Simulation summary

compound, case, method, remark, ¹¹⁵In NMR quadrupolar coupling parameter C_Q [MHz]
low-density a-InGaZnO4 model with ρ = 4.75 g·cm⁻³, "In atom (bonded to 6 O; 3.47 Å from the defect) at interstitial H (charge -1; as H on metal; nearest metals Ga at 1.7 Å, Zn at 1.8 Å, Ga at 3.1 Å, In at 3.4 Å and In at 3.5 Å)", HSE06 on r2SCAN geometries, "such values missed their lab check, which had only other elements; a learned potential made the glass; usually not the lowest form at this charge", -229